Ti3Ni2Si4 (C2/m), (001) surface, 20.4 Å film by LDA → electronic density of states near the Fermi level (within about 0.2 eV) 0.560 states/eV per atom
FeMnTi$_{2}$ (No. 225), neutral Ti-site vacancy, supercell size: 32 atoms, reference: pure elements by r²SCAN (remark: doubtful) → defect formation energy 3.11 eV
NbO$_{4}$Sc (No. 12), Al substituting for Sc, 1 of 6 replaced by PBEsol+DMFT → highest long-lived on-site d-electron moment in the paramagnetic (PM) phase 0.030 μB, max. d-shell μ$_{inst}$ 1.370 μB
C$_{6}$HfNb$_{2}$Ti$_{3}$ (No. 12), Si substituting for C (site 2 of 2), 1 of 18 replaced by r²SCAN+SOC (remark: doubtful: it includes the strain energy of another functional's geometry) → substitution energy E$_{sub}$ 3.36 eV
HRbS(010) surface (No. 11), 5.0 Å thick by HSE06 → electron affinity 1.46 eV
Ca$_{3}$InN$_{3}$(0001) surface (No. 176), 10.0 Å thick by HSE06 → surface energy γ 0.56 J m⁻²
S$_{2}$Se$_{4}$TiZr$_{2}$ (No. 156), neutral Zr on the Se site (site 2 of 4), supercell size: 36 atoms, reference: pure elements by rVV10 (remark: doubtful: a label or description may not fit the structure that was computed) → defect formation energy 2.19 eV
Al$_{4}$Ni$_{3}$Ru (No. 123) by r²SCAN → electronic density of states near the Fermi level (within about 0.2 eV) 0.433 states/eV per atom
MgRbSb (No. 129), neutral Sb-site vacancy, periodic cell with 48 atoms by DD-RSH-CAM → calculated widest band gap in the vicinity of the Fermi level 1.154 eV, total spin magnetic moment of the cell 1 μB, maximum spin magnetic moment on a single atom 0.016 μB
In4AlN3P2 (R3m), C substituting for N (next to 4 In), 11.1% C by r²SCAN+SOC → electronic density of states near the Fermi level (within about 0.4 eV) 0.092 states/eV per atom
MoS$_{3}$TaTe (No. 6), As substituting for S (site 1 of 6), 1 of 12 replaced by HSE06+D3(BJ) → substitution energy E$_{sub}$ 2.06 eV
L12 Al$_{3}$U, neutral H interstitial, uranium-rich, 32 atoms/cell by LDA (remark: doubtful: it includes the strain energy of another functional's geometry) → defect formation energy -0.48 eV
Ag$_{4}$Mn$_{3}$Te$_{8}$ (No. 166), Al substituting for Mn, 1 of 6 replaced by r²SCAN → lattice parameter a 8.194 angstrom, c-axis length 21.08 angstrom, doped-site bond distance d$_{avg}$, averaged over the 6 nearest neighbours 2.798 angstrom, relative change in volume per atom 0.580 %
Ga$_{5}$Mn$_{2}$, (100)-cut slab, ~9 Å thick, outermost Ga replaced by In by PBEsol+DMFT → highest long-lived on-site d-electron moment in the paramagnetic (PM) phase 2.695 μB, max. d-shell μ$_{inst}$ 3.076 μB
AgAl$_{6}$ (No. 139) by r²SCAN+D4 → electronic density of states near the Fermi level (within about 0.2 eV) 0.324 states/eV per atom
KNaLiRhH6 (F-43m) by LDA → shear sound speed (polycrystalline) 3.017 km s⁻¹, Debye characteristic temperature from elastic data 460.6 K
BrClCo$_{2}$Te$_{2}$ (No. 25), 2D slab, 1-layer-thick film by r²SCAN+rVV10 (remark: doubtful) → work function Φ 6.38 eV
ordered MoSe$_{0.5}$Te$_{1.5}$ (No. 8), 2D slab, 3 monolayers by r²SCAN+rVV10 → energy of cleavage 0.39 J m⁻²
Br$_{6}$Li$_{2}$U(010) surface (No. 12), 11.7 Å thick by r²SCAN+SOC → electron affinity 4.96 eV
Al$_{2}$AsGaSb$_{2}$ (No. 119), Si substituting for Ga, 1 of 5 replaced by r²SCAN+SOC → substitution energy E$_{sub}$ 1.73 eV
Co2RhPd12 (C2/m) by PBEsol (remark: doubtful: it relaxed to a cell whose proportions differ from the given one's by over 8%) → electronic density of states near the Fermi level (within about 0.4 eV) 1.396 states/eV per atom, spin polarization ratio near the Fermi energy -20.76 %, maximum spin magnetic moment on a single atom 2.115 μB, E$_{mix}$ (ref. RhPd$_{4}$ and CoPd$_{4}$, both R$\bar{3}$m) 1.470 meV per atom
Ni$_{4}$Pd$_{4}$Rh(110) surface (No. 139), 5.6 Å thick by PBEsol → mean NN distance 2.526 angstrom, geometric slab thickness excluding atomic radii 3.670 angstrom, min. internuclear distance 2.461 angstrom
FrRbMnF6 (F-43m), (110) surface, 12.5 Å film by HSE06 → net magnetization 0.33 Bohr magnetons per atom
Al$_{2}$InN$_{6}$Sc$_{3}$ (No. 10), neutral N-site vacancy (next to 4 Al and 2 Sc), periodic cell with 24 atoms by HSE06 → calculated widest band gap in the vicinity of the Fermi level 0.666 eV, calculated gap between the highest occupied and lowest unoccupied levels 0.000 eV
Pb$_{5}$Se$_{7}$Sn$_{2}$ (No. 2), Sb substituting for Sn, 1 of 4 replaced by HSE06 → calculated gap between the highest occupied and lowest unoccupied levels 0.000 eV
LaO$_{4}$Ta(110) surface (No. 36), 3.8 Å thick by PBEsol → surface energy γ 0.75 J m⁻²
Al$_{6}$GaInN$_{8}$ (No. 156), Si substituting for Al (site 5 of 6), 16.7% Si doping by PBEsol+D3(BJ) (remark: doubtful) → calculated widest band gap in the vicinity of the Fermi level 0.681 eV
CaMnOS (No. 36), neutral S-site vacancy, periodic cell with 32 atoms by PBEsol (remark: not the ground state) → total spin magnetic moment of the cell 40 μB, maximum spin magnetic moment on a single atom 3.912 μB
Pd2Au2Ag3 (C2/m), (110) surface, 11.0 Å film by PBEsol → surface energy γ 1.56 J m⁻²
MoN$_{6}$Nb$_{2}$Zr$_{3}$ (No. 187) by r²SCAN → enthalpy of formation -1.37 eV atom⁻¹
MnRu$_{3}$V$_{2}$ (No. 123) by PBEsol (remark: not the ground state) → lowest optical-branch frequency at the BZ center (negative for an imaginary mode) 118.5 cm⁻¹
CuNiSn$_{4}$ (No. 123), Al substituting for Sn, 1 of 16 replaced by r²SCAN → substitution energy E$_{sub}$ -0.41 eV